Cl-terminated Si(001)-2×1 (except at the reaction site), reaction GeH2(g) → GeH2* (addition to dangling bonds; the Ge atom bridges the two sites) at the two atoms of one dimer (bare Si and bare Si), 2.36 nm² supercell by r2SCAN+rVV10 (remark: its k-points omit Γ, so the gap may be too wide) => calculated E_gap (thin slab, incl. surface states, before reaction) 1.17 eV, calculated energy gap of the thin slab including surface states with the products bound to the surface 1.74 eV